Calculated properties

hybrid DFT (HSE06) run on trigonal F₆Hg₃S₂Sn in P3̄m1 finished: calculated minimum direct energy gap = 4.89 eV, calculated Eg (with SOC) = 4.54 eV, calculated lowest direct energy gap with spin–orbit effects = 4.77 eV
r2SCAN+rVV10 run on trigonal Ga₂Mg₂Se₅ in P3̄m1 finished: B/G = 1.78, longitudinal acoustic velocity = 3.91 km s⁻¹, transverse sound velocity = 2.21 km s⁻¹, mean acoustic wave velocity = 2.46 km s⁻¹, Debye characteristic temperature = 257 K, lower limit of lattice thermal conductivity = 0.57 W/(m·K)
DFT (r2SCAN) run on Sc2RhPd5 in Pbam finished: volume per atom = 16 Å3/atom
DFT (r2SCAN) run on tetragonal Rh₄Sc₅Sn in P4/mmm finished: first-neighbor distance r(Sc–Rh) = 2.77 Å, first-neighbor distance r(Sn–Sn) = 3.17 Å